{"formula": "single Sc atom on free-standing graphene with a divacancy co-doped by N and O alternating over its 4 rim sites", "case": "where it lands, in a periodic sheet of 70 atoms", "xc": "r2SCAN+rVV10", "work function of the atom-bearing side [eV]": 3.67}
{"formula": "H interstitial in amorphous In-Sn-O (In:Sn = 5:1)", "case": "14 sampled sites that can trap electrons, Fermi level at the conduction band minimum", "xc": "HSE06 (relaxed in HSE06)", "remark": "a learned potential made the glass; not checked against measurements", "fraction of sites where charge state +1 has the lowest formation energy [%]": 100}